Computed values

r2SCAN+rVV10 run on orthorhombic NaCl·H2O in Pmma finished: formation energy = -1.49 eV atom⁻¹
r2SCAN with HSE06 band edges run on chalcopyrite zinc tin nitride, Al_Zn, in equilibrium with the phases into which the crystal would decompose finished: charge-state +1 formation energy (E_F at the VB maximum) = -1.07 eV, charge-state 0 formation energy (E_F at the VB maximum) = 0.09 eV
r²SCAN run on tetragonal W5Ge3(101) in I4/mcm, top layer W, then Ge finished: half the trace of the surface stress tensor (tensile positive) = 3.9 N/m
HSE run on orthorhombic lanthanum yttrium oxide(120) in Imma, top layer O, then LaYO, from the bulk band edges finished: conduction band minimum below the vacuum level = 0.24 eV
r2SCAN+rVV10 run on rhombohedral Ba4CaS5(10-14) in R-3m, top layer S, then Ba, S and Ba finished: out-of-plane displacement of outer sulfur atoms (positive away from the slab centre) = -0.78 angstrom
r²SCAN run on La3NS3 in Pnma, (100) surface, ending in LaS over S finished: surface energy = 0.45 J/m²
r2SCAN with HSE06 band edges run on orthorhombic strontium thioaluminate in Fddd, Eu_Sr, site 8a at 0.12 0.12 0.12 finished: unpaired-electron count n_unp at a net charge of +1 = 6, unpaired-electron count n_unp at a net charge of 0 = 7
r²SCAN run on tetragonal MgMnRh4Ga2(100) in P4/mmm, top layer MnRh2Ga, then MgRh2Ga and, on the other side, top layer MgRh2Ga, then MnRh2Ga finished: average surface energy of the two slab faces = 1.90 J/m², tensile surface stress averaged over both faces and all in-plane directions = 2.4 N/m
r²SCAN run on orthorhombic NbIrSi(210) in Pnma, top layer Si, then Nb finished: out-of-plane displacement of outer silicon atoms (positive away from the slab centre) = 0.01 angstrom
r²SCAN run on orthorhombic Zr3S(100) in Cmcm, top layer Zr3S, then Zr3S finished: out-of-plane displacement of outer sulfur atoms (positive away from the slab centre) = -0.04 angstrom
r²SCAN run on orthorhombic Ag2CdGeS4(100) in Pna2_1, top layer AgCdS2, then GeS finished: surface energy = 0.28 J/m²
r2SCAN+U run on BaV4O9 in P2/c, (100) surface, ending in half a plane of Ba over O, from the bulk band edges finished: conduction band minimum below the vacuum level = 2.39 eV
r²SCAN run on orthorhombic YCoGe(100) in Pnma, top layer Ge, then Co finished: Co magnetic moment (topmost sites, within atomic spheres) = 0.92 Bohr magnetons
r²SCAN run on orthorhombic La(CN2)F(110) in Cmcm, top layer F, then La, from the bulk band edges finished: ionization potential = 5.65 eV
r2SCAN+rVV10 with HSE06 band edges run on orthorhombic PNF2 in Cmc2_1, F_i finished: unpaired-electron count n_unp at a net charge of +1 = 0.00, unpaired-electron count n_unp at a net charge of 0 = 1, unpaired-electron count n_unp at a net charge of -1 = 0.00
r2SCAN+rVV10 with HSE06 band edges run on Sr2GeSe4 in Ama2, N on Se's site, site 4b at 0.25 0.08 0.81 finished: ε(2+/+) − E_v = 0.15 eV, E_c − ε(2+/+) = 2.55 eV, ε(+/0) − E_v = 0.32 eV, E_c − ε(+/0) = 2.38 eV, ε(0/-) − E_v = 0.84 eV, E_c − ε(0/-) = 1.86 eV